DFT results

r²SCAN + T-matrix and Boltzmann transport predicts that Rh on C's site in 4H-SiC (space group P63mc) (4H polytype, quasi-cubic (k) C site, charge +1, no free-carrier scattering, 1e20 defects/cm³) (remark: this method missed its lab check on dopants that give free carriers; the defect's scattering is probably a little low) has a κ_L (⊥ c, 300 K) of 136 W m-1 K-1 and a κ_ph(300 K) along c of 120 W m-1 K-1.